Computed values

1. MnP-type FeAs, double counting: fixed, bands: pbesol, kelvin: 600: PBEsol+DMFT at 600 K with no U on the anions and a fixed double counting share of the density of states projected onto magnetic ions at the poorer gap edge in dynamical mean-field theory (0 if there is no gap or a wide band sets it) 0.00 %
2. Zr4TiN5 [I4/m]: r2SCAN meta-GGA K0 263 GPa
3. Mg4In2Ga5 [P2/m]: r2SCAN meta-GGA density ρ 5.12 g/cm3, energy above the lowest-energy combination of other phases 64 meV per atom, cohesive energy Ec 2.44 eV atom⁻¹, N(EF) 0.35 per eV per atom
4. Cu6Ga5 [Cm]: r2SCAN meta-GGA ΔHf 0.0 eV atom⁻¹